First-principles data

[PBEsol] AuCuSr2 [Amm2]: Poisson's ratio νH in the Hill approximation = 0.286, polycrystalline longitudinal sound velocity = 3.080 km s⁻¹, polycrystalline transverse sound velocity = 1.688 km s⁻¹, Debye temperature ΘD from the average sound velocity = 185.0 K
[r2SCAN] Bi2CuO6Ru [R3] (remark: not the ground state; doubtful): Poisson's ratio νH in the Hill approximation = 0.413, polycrystalline longitudinal sound velocity = 3.774 km s⁻¹, polycrystalline transverse sound velocity = 1.450 km s⁻¹, Debye temperature ΘD from the average sound velocity = 210.2 K
[HSE06] ScTiMo4 [F-43m]: Poisson's ratio νH in the Hill approximation = 0.346, polycrystalline longitudinal sound velocity = 6.080 km s⁻¹, polycrystalline transverse sound velocity = 2.952 km s⁻¹, Debye temperature ΘD from the average sound velocity = 382.6 K
[PBEsol] CdHe2HfF6 [Fm-3m]: Poisson's ratio νH in the Hill approximation = 0.356
[LDA] OSr3Y [Pm-3m]: Poisson's ratio νH in the Hill approximation = 0.292
[r2SCAN] Mn3FeAl6 [Amm2] (remark: doubtful: it relaxed to a cell whose proportions differ from the given one's by over 8%): Poisson's ratio νH in the Hill approximation = 0.338, polycrystalline longitudinal sound velocity = 5.922 km s⁻¹, polycrystalline transverse sound velocity = 2.929 km s⁻¹, Debye temperature ΘD from the average sound velocity = 408.7 K
[r2SCAN] Hf3NTa [Pm-3m]: Poisson's ratio νH in the Hill approximation = 0.255, polycrystalline longitudinal sound velocity = 4.801 km s⁻¹, polycrystalline transverse sound velocity = 2.755 km s⁻¹, Debye temperature ΘD from the average sound velocity = 351.6 K
[LDA] CdF6Si [Fm-3m]: Poisson's ratio νH in the Hill approximation = 0.371
[PBEsol] Mo2SiGe [Pmmm]: Poisson's ratio νH in the Hill approximation = 0.352, polycrystalline longitudinal sound velocity = 5.916 km s⁻¹, polycrystalline transverse sound velocity = 2.824 km s⁻¹, Debye temperature ΘD from the average sound velocity = 386.3 K
[PBEsol] AlCu4Y [F-43m]: Poisson's ratio νH in the Hill approximation = 0.318, polycrystalline longitudinal sound velocity = 5.208 km s⁻¹, polycrystalline transverse sound velocity = 2.693 km s⁻¹, Debye temperature ΘD from the average sound velocity = 368.7 K
[SevenNet-0 (machine-learned potential)] MgOSr3 [Pm-3m]: Poisson's ratio νH in the Hill approximation = 0.315, polycrystalline longitudinal sound velocity = 4.032 km s⁻¹, polycrystalline transverse sound velocity = 2.097 km s⁻¹, Debye temperature ΘD from the average sound velocity = 226.2 K
[PBEsol] BaLaSc2O6 [Fm-3m]: Poisson's ratio νH in the Hill approximation = 0.291, polycrystalline longitudinal sound velocity = 6.556 km s⁻¹, polycrystalline transverse sound velocity = 3.559 km s⁻¹, Debye temperature ΘD from the average sound velocity = 495.6 K
[HSE06] Ir7Ru [Fm-3m]: Poisson's ratio νH in the Hill approximation = 0.213, polycrystalline longitudinal sound velocity = 5.952 km s⁻¹, polycrystalline transverse sound velocity = 3.595 km s⁻¹, Debye temperature ΘD from the average sound velocity = 492.2 K
[PET-OMAD-S (machine-learned potential)] antiperovskite BiMg3N: Poisson's ratio νH in the Hill approximation = 0.219, polycrystalline longitudinal sound velocity = 5.018 km s⁻¹, polycrystalline transverse sound velocity = 3.010 km s⁻¹, Debye temperature ΘD from the average sound velocity = 385.5 K
[r2SCAN] Hf3O8Sn [P-43m]: Poisson's ratio νH in the Hill approximation = 0.409, polycrystalline longitudinal sound velocity = 5.589 km s⁻¹, polycrystalline transverse sound velocity = 2.198 km s⁻¹, Debye temperature ΘD from the average sound velocity = 334.1 K
[optB88-vdW] NbV2 [Fd-3m]: Poisson's ratio νH in the Hill approximation = 0.435, polycrystalline longitudinal sound velocity = 5.615 km s⁻¹, polycrystalline transverse sound velocity = 1.901 km s⁻¹, Debye temperature ΘD from the average sound velocity = 259.6 K
[PBEsol] VMoIrRh [Pmmm]: Poisson's ratio νH in the Hill approximation = 0.287, polycrystalline longitudinal sound velocity = 6.128 km s⁻¹, polycrystalline transverse sound velocity = 3.351 km s⁻¹, Debye temperature ΘD from the average sound velocity = 463.0 K
[PBEsol] rock-salt LaP: Poisson's ratio νH in the Hill approximation = 0.252, polycrystalline longitudinal sound velocity = 5.148 km s⁻¹, polycrystalline transverse sound velocity = 2.964 km s⁻¹, Debye temperature ΘD from the average sound velocity = 328.0 K
[HSE06] Al4YZr [F-43m]: Poisson's ratio νH in the Hill approximation = 0.175, polycrystalline longitudinal sound velocity = 7.091 km s⁻¹, polycrystalline transverse sound velocity = 4.449 km s⁻¹, Debye temperature ΘD from the average sound velocity = 548.3 K
[PBEsol] Ba2TiGeO6 [Fm-3m]: Poisson's ratio νH in the Hill approximation = 0.233, polycrystalline longitudinal sound velocity = 7.024 km s⁻¹, polycrystalline transverse sound velocity = 4.142 km s⁻¹, Debye temperature ΘD from the average sound velocity = 594.1 K
[optPBE-vdW] Cu4MgNb [F-43m]: Poisson's ratio νH in the Hill approximation = 0.315, polycrystalline longitudinal sound velocity = 5.166 km s⁻¹, polycrystalline transverse sound velocity = 2.687 km s⁻¹, Debye temperature ΘD from the average sound velocity = 369.4 K
[PBEsol] half-Heusler RuSbV: Poisson's ratio νH in the Hill approximation = 0.371, polycrystalline longitudinal sound velocity = 5.378 km s⁻¹, polycrystalline transverse sound velocity = 2.432 km s⁻¹, Debye temperature ΘD from the average sound velocity = 313.0 K
[PBEsol] La2PtZn [Amm2]: Poisson's ratio νH in the Hill approximation = 0.389, polycrystalline longitudinal sound velocity = 3.020 km s⁻¹, polycrystalline transverse sound velocity = 1.289 km s⁻¹, Debye temperature ΘD from the average sound velocity = 148.0 K
[PBEsol] Au2BaMgSi2 [P-3m1]: Poisson's ratio νH in the Hill approximation = 0.280, polycrystalline longitudinal sound velocity = 4.082 km s⁻¹, polycrystalline transverse sound velocity = 2.255 km s⁻¹, Debye temperature ΘD from the average sound velocity = 270.9 K